compound	space group	method	remark	formation energy [eV/atom]
CoAuIn	P3m1	vdW-DF-cx	doubtful: it includes the strain energy of another functional's geometry	0.2
In<sub>3</sub>Ag<sub>7</sub>	C2/m, #12	r2SCAN meta-GGA	-	0.0
AlGa<sub>2</sub>Ca<sub>4</sub>	R-3m, #166	MS0	doubtful: it includes the strain energy of another functional's geometry	-0.2
Ti2NbGe	P21/m	r2SCAN meta-GGA	-	-0.4
TiTa<sub>6</sub>C<sub>7</sub>	R-3m, #166	MACE-MPA-0 (machine-learned potential)	-	-0.7
Ga<sub>2</sub>NiRhLa	P4/nmm, #129	BEEF-vdW	doubtful: it includes the strain energy of another functional's geometry	-0.7
TaNb2Si2Ge4	P1	DFT (PBEsol)	-	-0.5
Cu<sub>3</sub>Co<sub>7</sub>	Amm2, #38	PET-OMat-S (machine-learned potential)	-	0.1
InNa<sub>4</sub>Br<sub>5</sub>	I4/m, #87	N12	doubtful: it includes the strain energy of another functional's geometry	-1.3
ZnAg<sub>3</sub>Y<sub>4</sub>	P4/mmm, #123	DFT (PBEsol)	-	-0.4
ordered Ta<sub>0.625</sub>Nb<sub>0.375</sub>C	R-3m, #166	r2SCAN meta-GGA	-	-0.7
PbZnPt<sub>3</sub>Sb	Amm2, #38	HSE06 hybrid DFT	-	-0.5